Calculated properties

TiZrCoSi2 (No. 22)
functional: N12
volume: 14.9 Å³/atom

HfCoNiIn (110) surface (No. 216), d_slab = 8.7 Å
functional: PBEsol
work function: 4.28 eV

InSiTe3 (No. 162), two-dimensional crystal, 1L
functional: rev-vdW-DF2
ionization energy: 5.40 eV

In2Ga5GeP2As6 (No. 1), near configuration
functional: SOGGA11
computed gap between filled and empty levels: 0.000 eV